Task: estimate the MACE-MPA-0 (machine-learned potential) result for Li17CoO18 in R3m (far pair) (remark: doubtful: the cells may differ in a second way, such as a distortion that only some of them made, so their differences needn't come from the stated change).
Answer: E_int of the pair (< 0 for attraction) -2.681 eV

Q: What does HSE06 give for the (110) surface of Fe3Co2Ni3 in P4mm (6.9 Å slab)?
A: The WF is 4.1 eV.

Task: estimate the r2SCAN+rVV10 result for CaMgTe2Mo2O12 in P-4.
Answer: me* 1.50 m₀

Q: What does LDA give for a nanosheet of SnGeTe3 in P-31m (1L) (remark: doubtful)?
A: The WF is 5.1 eV.